Computed values

Compound & Case & Theory & Remark & Result \\
\hline
Mo(110), with half a layer of O in threefold hollows (2×1) & N atom (bonded to 2 C and Hf, and to Mo of the surface) of intact adsorbed Hf(NMe2)4, coverage 0.89 per nm² & r2SCAN+rVV10 & partly dissociated, with a bond stretched by over 18%; at best metastable, as a reacted form is lower & shortest bond length N-C 1.47 Å; longest bond length N-C 1.48 Å; bond length N-Hf 2.24 Å; bond length N-Mo (to the surface) 2.30 Å; height above the adsorbate-free surface's top heavy atom 1.3 Å \\
surface-hydroxylated m-HfO$_2$($\bar{1}$11) (2.3 OH_t and 2.3 OH_br per nm²) & N atom (in C8H21HfN2O; bonded to 2 C and Hf, and to Hf of the surface) of the adsorbed product of the step O-Hf(NEt2)3* + H2O → O-Hf(NEt2)2(OH)* + HNEt2 (earlier: Hf(NEt2)4 binds at O-H and loses NEt2 as HNEt2), adsorbate coverage of 0.76 per nm² & r2SCAN+rVV10 & the product may have lower forms & shortest bond length N-C 1.49 Å; longest bond length N-C 1.50 Å; bond length N-Hf 2.19 Å; bond length N-Hf (to the surface) 2.46 Å; height above the adsorbate-free surface's top heavy atom 0.8 Å \\